Simulation summary

According to rev-vdW-DF2//r²SCAN+rVV10, H2O adsorbed on a full inhibitor layer of (dimethylamino)trimethylsilane (bound by SiMe3(NMe2) + H* → SiC3H9* + C2H7N; 0.7 per nm²) on methylated amorphous SiO2 with 2.8 Si-CH3/nm² and 1.4 OH/nm² (model of SiOCH) (1.45 nm² periodic slab model) (remark: r2SCAN+rVV10 missed its lab check on layers' densities and losses; one patch of a glass that a learned potential made; the slab may have a lower form) has an adsorption energy for molecular (undissociated) adsorption, negative if favourable of -0.29 eV.